DFT results

According to PBEsol, vacancy-compensated Mg-doped Hf0.5Zr0.5O2 in the antipolar Pbca structure, 3.12% Mg on cation sites, 1.56% V_O on O sites (on a (001) polar-phase template at -1% epitaxial strain, in its own energetically favored orientation, one Zr16Hf15MgO63 quasirandom configuration) (remark: not checked against measurements) has an energy relative to the polar o-phase (Pca2_1) film of -15.5 meV per formula unit.
According to LDA, Gd-substituted polar orthorhombic ZrO2 with Gd on 6.25% of cation sites and 1.56% of the O sites vacant to compensate it (on a (111) polar-phase template at 0% epitaxial strain, in its own energetically favored orientation, one Zr30Gd2O63 quasirandom configuration) (remark: not checked against measurements) has an energy relative to the polar o-phase (Pca2_1) film of -0.3 meV per formula unit.
According to r2SCAN, Ti-doped antipolar orthorhombic Pbca ZrO2 with 6.25% of the cation sites occupied by Ti (on a (111) polar-phase template at -1% epitaxial strain, in its own energetically favored orientation, one Zr30Ti2O64 quasirandom configuration) (remark: not checked against measurements) has an energy relative to the polar o-phase (Pca2_1) film of -10.5 meV per formula unit.
At the LDA level, antipolar orthorhombic (Pbca) HfO2 (clamped to the polar phase's (101) plane at +2% biaxial strain, in its own lowest orientation) (remark: not checked against measurements) shows an energy relative to the polar o-phase (Pca2_1) film of -11.5 meV per formula unit.